Calculated properties

ScAuBa2Cl8 in P4mm; PBE (remark: doubtful: it includes the strain energy of another functional's geometry); formation energy -1.84 eV per atom